DFT results

| Crystal | Space group | Method | Remark | Pockels tensor component r41 [pm/V] | Pockels tensor component r63 [pm/V] | Pockels tensor component r13 [pm/V] | Pockels tensor component r51 [pm/V] |
|---|---|---|---|---|---|---|---|
| Ag₂BeGeSe₄ | #82 | r2SCAN | signs depend on the cell's orientation | -5.50 | -4.65 | -2.85 | -2.39 |